Simulation summary

Within rev-vdW-DF2, the surface reaction CH₃C(C)CC(CH₃)CHO(ads) + O(ads) → CH₃C(C)CC(CH₃)CO(ads) + OH(ads) on Ru(10-11) (remark: a lower path, on which other bonds change too, may exist) is found to have a carbon-hydrogen distance in the activated complex (bond being broken) of 1.59 Å, a H-O separation at the saddle point for the nascent bond of 1.39 Å, a magnitude of the TS imaginary frequency with the slab atoms held fixed of 1562 cm⁻¹, a net Bader charge on the adsorbate in the activated complex of -2.09 e and a ΔZPE‡ (forward) of -0.13 eV.